We ran HSE06 hybrid DFT on tetragonal CaCdF₄ in #141 and found that its calculated smallest direct gap is 6.58 eV. When a hexagonal WH₂(11-20) slab in #186 is calculated with r2SCAN meta-GGA, the WF is 4.43 eV. When rhombohedral Ba₃La₂Ge₂Se₄ in #166 is calculated with r2SCAN+rVV10, the energy width of the hyperbolic regime is 0.00 eV, the chroma C* is 9, the CIELAB L* is 53, the CIE a* is 8, the colour coordinate b* is -3 and the smallest eigenvalue of the plasma frequency tensor is 0.07 eV. When tetragonal ZnGa₂GeN₄ in #82 (temperature: 300) is calculated with HSE06 hybrid DFT, the c-axis κ_l at room temperature obtained by solving the BTE at the HSE06 level is 86.87 W/m-K.